Computed values

Task: estimate the r2SCAN result for Ca3InZn3 [C2/m].
Answer: CIE 1976 lightness 83, a* 2, CIELAB b* 6 and C* 7

Q: What does r2SCAN give for In2Ir2Mg3 [R-3m]?
A: The CIE 1976 lightness is 80, the a* is -1, the CIELAB b* is 7 and the C* is 7.

Task: estimate the r2SCAN result for Ca3Mg2Pt3 [P63/mcm].
Answer: CIE 1976 lightness 79, a* 3, CIELAB b* 7 and C* 8

Q: What does r2SCAN give for O6RuSr2Ti [P4/mmm]?
A: The CIE 1976 lightness is 54, the a* is 0.00, the CIELAB b* is 0.00 and the C* is 0.00.

Q: What does r2SCAN+rVV10 give for InRaSb [Pnma]?
A: The CIE 1976 lightness is 73, the a* is -3, the CIELAB b* is 2 and the C* is 4.

Task: estimate the r2SCAN result for Pd12Sn3Sb [P4/mmm].
Answer: CIE 1976 lightness 85, a* 0.00, CIELAB b* 3 and C* 3

Task: estimate the r2SCAN result for CrMo5 [Cmmm].
Answer: CIE 1976 lightness 82, a* -1, CIELAB b* 2 and C* 2

Task: estimate the r2SCAN result for Zr2TiRh2In3 [Amm2].
Answer: CIE 1976 lightness 79, a* 1, CIELAB b* 3 and C* 3

Task: estimate the r2SCAN result for Hf2PSn [P63/mmc].
Answer: CIE 1976 lightness 76, a* 1, CIELAB b* 1 and C* 1

Task: estimate the r2SCAN result for B11 TiAg [P4/nmm].
Answer: CIE 1976 lightness 83, a* 1, CIELAB b* -1 and C* 2

Task: estimate the r2SCAN result for CHfTi2 [Cmmm].
Answer: CIE 1976 lightness 76, a* 3, CIELAB b* 6 and C* 7

Task: estimate the r2SCAN result for B4CoY [I4/mmm].
Answer: CIE 1976 lightness 76, a* 1, CIELAB b* 7 and C* 8

Task: estimate the r2SCAN result for GaLa2Rh2 [C2/c].
Answer: CIE 1976 lightness 76, a* 2, CIELAB b* -1 and C* 2

Q: What does r2SCAN give for HgTl [Pm-3m]?
A: The CIE 1976 lightness is 79, the a* is 23, the CIELAB b* is 16 and the C* is 28.

Q: What does r2SCAN give for Au5Sr6 [Immm]?
A: The CIE 1976 lightness is 80, the a* is -3, the CIELAB b* is 39 and the C* is 39.

Task: estimate the r2SCAN result for CuP2Sc6 [P-62m].
Answer: CIE 1976 lightness 71, a* 3, CIELAB b* 9 and C* 9